Within HSE06@PBE, ordered Ge$_{1.5}$Si$_{1.5}$N$_{4}$ (No. 5) ((010) biaxial strain, ε = +2.4%) is found to have a computed smallest direct gap of 4.005 eV.
Within MACE-MPA-0 (machine-learned potential), Sr$_{2}$ScTaO$_{6}$ (No. 15) (+1.5% biaxial strain in (001), no Poisson relaxation) (remark: without LO-TO splitting) is found to have a highest zone-center phonon frequency of 761 cm⁻¹.
MgCdCo$_{2}$O$_{4}$ (No. 6) was studied in r²SCAN (remark: not the ground state), where its computed band gap equals 0.00 eV.
Within GGA-PBE, Sr$_{2}$Cu$_{3}$O$_{4}$Br$_{2}$ (No. 139) is found to have a net magnetic moment of 0.08 μB per atom.